Calculations on the initial uptake of (benzene)(1,3-cyclohexadiene)ruthenium after the inhibitor (dimethylamino)trimethylsilane (100 Pa; a layer with a one-molecule gap in each cell wherever it stays) on bare TiN(100) versus amorphous SiO2 with 4.1 OH per nm² (precursor at 10 Pa) with transition-state theory on r²SCAN+rVV10 (no better than guessing on published processes) (remark: this method missed its lab check on sticking probabilities; first steps on ideal surfaces, not a film's selectivity; one patch of a glass that a learned potential made; the limits are for a further step that takes 1 s or no time; the slab has a lower form; this approach missed its lab check on selectivity; uptake on SiO2 is rough; uptake on TiN(100) may be too high) yield a lower bound of log10 of the TiN(100)-to-SiO2 uptake-rate ratio at 150 °C of 14.1, a lower bound of log10 of the TiN(100)-to-SiO2 uptake-rate ratio at 250 °C of 12.4, an upper end of the estimated range of log10 of the TiN(100)-to-SiO2 uptake rate ratio at 150 °C of 19.7 and an upper end of the estimated range of log10 of the TiN(100)-to-SiO2 uptake rate ratio at 250 °C of 19.6.